Computed values

compound & system & theory & remark & ground-state QTAIM charge of Ti [e] & Bader charge of Ti with the core hole (hole charge included) [e] \\
\hline
hydroxylated anatase TiO$_2$ (001) facet with 4.7 singly coordinated OH groups per nm² & surface Ti atom (bonded to 5 O, and to S of the adsorbate; 1.6 Å below the adsorbate-free surface's top heavy atom) beside intact adsorbed MeSH, θ = 0.78 nm⁻² & r2SCAN on r2SCAN+rVV10 geometries & the real surface's full reconstruction is left out & 2.29 & 2.07 \\